| compound | symmetry | case | method | remark | result |
|---|---|---|---|---|---|
| polar orthorhombic (Pca21) HfO2 with Al on 9.38% of the cation sites and V on 9.38% of the cation sites | - | stress-free, one quasi-random Hf26Al3V3O64 cell | DFT (PBEsol) | not checked against measurements | computed band gap (counting any defect levels) 1.8 eV |
| diamond(111), with one H on each top C atom, after replacing 13.7 H per nm² by F | - | removal of one surface atom as CF(g), 0.88 nm² cell | r2SCAN+rVV10 | not checked against measurements; an upper bound | removal energy (at the easiest site found, with any ligands taken from the surface) 9.38 eV |
| CHCHCCHC* → CHCHCCC* + H*, Al/Cu-terminated η2-CuAl(001), axes b < c < a | - | - | RPBE//rev-vdW-DF2 | - | activation barrier from the adsorbed reactant 1.55 eV |
| a-Ga-Zn-O (cation ratio Ga:Zn = 1:1) | - | Ga atom (bonded to 4 O; 2.40 Å from the defect) at interstitial H (charge +1; as a hydroxyl; nearest metals Ga at 2.4 Å, Zn at 2.6 Å, Zn at 2.9 Å, Ga at 3.2 Å and Zn at 3.2 Å) | DFT (r2SCAN) | such values missed their lab check; a learned potential made the glass; includes a lasting rearrangement of the glass | quadrupole coupling C_Q of ⁷¹Ga -16.2 MHz; field-gradient asymmetry η 0.27 |
| Si$_{0.5}$Ge$_{0.5}$(100) with Si-bonded OH and Ge-bonded H on each dimer, placed on alternate sides of the row | - | recoil ejection of Si(OH) from the surface, kick along the outward normal to the group Si(OH) as a whole, which has 2 Si-Ge and 1 Si-Si bonds to the surface and whose Si lies 2.13 Å below the highest atom, 1.22 nm² cell at 0 K | PBEsol on r2SCAN geometries | not checked against measurements | frozen-atom removal energy (to take neutral Si(OH) far away with every atom frozen) 5.89 eV |
| monolayer boron phosphide on a polar monolayer of α-In2Se3-type Ga2S3 | - | 2×2 on √3×√3 cells, rotated by 30°, the polar layer strained to fit, the polar layer's dipole away from boron phosphide, which lies on its sixfold side | optB86b-vdW | not checked against measurements; rough, as the gap is nearly or fully closed; this method probably binds layers somewhat too strongly | interlayer binding energy 18.68 meV/Å² |
| InN:O (P63mc, [O] = 2.0×10²¹ cm⁻³, 6.25% of N sites) | - | periodically repeated neutral dopants, lattice constants fixed at the undoped r2SCAN values, no SOC | DFT (r2SCAN) | not checked against measurements | Fermi level above the conduction band edge (undoped host with as many electrons in jellium) 2.067 eV |
| bare AlN(10-10) | - | Ru atom (bonded to 9 C, and to Al of the surface) of intact adsorbed Ru(EtCp)2, coverage 0.59 per nm² | PBEsol ΔSCF on r2SCAN+rVV10 geometries | not checked against measurements; partly dissociated, with a bond stretched by over 18%; less sure for a transition metal in a compound | core-level Ru 3d5/2 binding-energy shift (relative to Ru bonded to 10 C in gaseous Ru(EtCp)2) -0.47 eV |
| bare W(110) | - | C atom (in C8H23HfN4; bonded to 3 H and N; one of 7 alike) of reacted Hf(NMe2)4 (split into C8H23HfN4 (on W) and H (on W)), coverage 0.88 per nm² | r2SCAN ΔSCF on r2SCAN+rVV10 geometries | not checked against measurements; other products may be lower | core-level C 1s binding-energy shift (relative to C bonded to 3 H and N in gaseous Hf(NMe2)4, a mean over 8 such atoms, after adding the adsorbate-free surface's work function) -0.41 eV; initial-state part of the C 1s shift (relative to C bonded to 3 H and N in gaseous Hf(NMe2)4, a mean over 8 such atoms, after adding the adsorbate-free surface's work function) 1.91 eV; final-state (screening) part of the C 1s shift (relative to C bonded to 3 H and N in gaseous Hf(NMe2)4, a mean over 8 such atoms, after adding the adsorbate-free surface's work function) -2.32 eV |
| freestanding (010)-oriented HfO$_{2}$ thin film 6 cation layers thick, cut from the ferroelectric orthorhombic Pca2_1 phase | - | polar axis c, 2×1 cell, bare, doped with 2 Y for Hf and 1 O vacancy per 53 Å² cell, dopants in the second cation layer at the face with the higher vacuum level before doping | LDA on r2SCAN+rVV10 geometries | the same calculation in r2SCAN+rVV10 missed its lab check; includes the doped film's leaving its phase with the dopants in the middle | segregation energy from the film's middle (negative if favorable) 0.328 eV per Y |
| the gas-phase oxygen transfer Mo(CH2CHCHCH2)2 + N2O → MoO(CH2CHCHCH2)2 + N2 | - | - | PW6B95-D3(BJ)//ωB97X-D3(BJ) | the same calculation in ωB97M-V missed its lab check on transition metals' reaction enthalpies | reaction enthalpy at 298 K -390.7 kJ/mol |
| Cl-covered Ge(110) | - | reaction PH3(g) + Cl* → PH2* + HCl(g) (exchange with a surface group; the two bonds swap partners) at a surface Ge atom, 1.36 nm² cell | r2SCAN+rVV10 | includes the strain of a crowded layer | zero-point correction to the activation barrier (from the adsorbed state) 0.01 eV; zero-point correction to the transition-state energy (relative to the separated reactants) 0.03 eV; zero-point correction to the adsorption energy before reaction 0.02 eV; zero-point correction to the reaction energy (from the separated reactants to the separated products) -0.01 eV |
| amorphous multicomponent oxide with In, Ga and Zn cations in a mole ratio of 1:3:2 | - | O atom (bonded to 2 Ga and 2 Zn; to 2 Ga and 1 Zn without the defect; 3.88 Å from the defect) at interstitial H (charge +1; as a hydroxyl; nearest metals Ga at 2.3 Å, Zn at 2.4 Å, Zn at 2.5 Å, Zn at 2.7 Å and Ga at 2.9 Å) | HSE06 on r2SCAN geometries | such values missed their lab check; a learned potential made the glass; includes a lasting rearrangement of the glass | quadrupole coupling C_Q of ¹⁷O 2.21 MHz |
| reaction Ru(CH2CHCH2)2(cod)* → Ru(cyclo[CCH2CH2CHCHCH2CH2CH])(CH2CHCH2)2* + H* on Ru(0001) precovered with 7.5 NH per nm² | - | 1.59 nm² cell, cod: 1,5-cyclooctadiene | RPBE//rev-vdW-DF2 | the layer has a lower arrangement that the search missed | energy of the transition state relative to the gas-phase reactant 2.77 eV |
| monoclinic HfO2 | P21/c | Sn on Hf's site next to W on Hf's site, charge -2, spin 1, about C1 symmetry, nucleus: W with 7 O at 1.97 to 2.21 Å, part of the defect and with the most spin | hybrid DFT (HSE06) | transition-metal guests' couplings missed their lab check; much of the isotropic part may be the PAW potential's error; the PAW potential made test molecules' isotropic parts too large; the orbital term is left out, and may be large; the isotropic part lacks core polarization; in a test radical the isotropic part was over 25% off the all-electron value | principal ¹⁸³W hyperfine value (smallest in size) -159 MHz; principal ¹⁸³W hyperfine value (middle in size) -179 MHz; principal ¹⁸³W hyperfine value (largest in size) -198 MHz |
| BiSbTe$_{3}$ | P2/m | $\mathrm{Ru_{Sb}}$, ordered alloy | r2SCAN+rVV10 with HSE06 band edges | this method missed its lab check | highest stable charge 0.00 e; lowest stable charge -1 e |